When a surface Ru atom (bonded to 9 Ru, and to Ti of the adsorbate; level with the adsorbate-free surface's top heavy atom; one of 2 alike) beside the adsorbed product of the step TiCl2* → TiCl* + Cl* (earlier: TiCl4 dissociates at its bond to Cl, then the fragment gives Cl to the face) on clean Ru(0001) surface (coverage 0.99 per nm²) is calculated with RPBE ΔSCF on r2SCAN+rVV10 geometries (remark: its lab check passed, but had no case like this; the product may have lower forms), the Ru 3d5/2 binding energy (referenced to the Fermi level, calibrated to one measured line) is 279.55 eV and the E_B(Ru 3d5/2) − E_B(substrate Ru 3d5/2) is -0.44 eV.
We ran PBEsol ΔSCF on r2SCAN+rVV10 geometries on a surface Ru atom (bonded to 6 Al and 4 Ru, and to Cl of the adsorbate; 0.1 Å above the adsorbate-free surface's top heavy atom) beside intact adsorbed SiMe3Cl on pristine RuAl(110) (coverage 1.00 per nm²) (remark: its lab check passed, but had no case like this; its calibration, in a metal, may not carry over; at best metastable, as a reacted form is lower) and found that its Ru 3d5/2 binding energy (referenced to the Fermi level, calibrated to one measured line) is 278.74 eV.